compound, space group, case, method, remark, relative energy vs. the R3 ordering with 46% heteroatomic pairs [meV atom⁻¹]
LuGa2AlO6, #146, R3 order with 100% unlike pairs, DFT-PBE, -, -7.463
Li2NbBiO6, #146, R3 order with 23% unlike pairs, SCAN, doubtful: it includes the strain energy of another functional's geometry, 89.21